VAl2W3 (P4/mmm)
functional: PBEsol+DMFT
largest lasting moment of a d shell in the paramagnet: 0.078 μB
largest instantaneous moment of a d shell: 1.728 μB
mass enhancement of the quasiparticles: 1.024

NiO (R-3m), -1% uniaxial strain along [1-100]
functional: PBEsol+DMFT
largest lasting moment of a d shell in the paramagnet: 1.877 μB
largest instantaneous moment of a d shell: 1.907 μB

PdS2Cl6 (P-1), at 4 GPa
functional: PBEsol+DMFT
largest lasting moment of a d shell in the paramagnet: 0.021 μB
largest instantaneous moment of a d shell: 0.816 μB

Hf2ZrVN4 (P3m1), on the lattice of Hf2ZrTaN4
functional: PBEsol+DMFT
largest lasting moment of a d shell in the paramagnet: 0.689 μB
largest instantaneous moment of a d shell: 1.855 μB
mass enhancement of the quasiparticles: 1.387

Ti2CGe MAX phase (P63/mmc), +1% biaxial strain in the (10-10) plane
functional: PBEsol+DMFT
largest lasting moment of a d shell in the paramagnet: 0.072 μB
largest instantaneous moment of a d shell: 1.563 μB
mass enhancement of the quasiparticles: 1.108

Co3Ni2Pt (P4/mmm)
functional: PBEsol+DMFT
largest lasting moment of a d shell in the paramagnet: 1.393 μB
largest instantaneous moment of a d shell: 1.801 μB
mass enhancement of the quasiparticles: 3.168

2H-vanadium diselenide
functional: PBEsol+DMFT
largest lasting moment of a d shell in the paramagnet: 0.588 μB
largest instantaneous moment of a d shell: 1.871 μB
mass enhancement of the quasiparticles: 1.621

delafossite cuprous aluminate (R-3m)
functional: PBEsol+DMFT
largest lasting moment of a d shell in the paramagnet: 0.006 μB
largest instantaneous moment of a d shell: 0.365 μB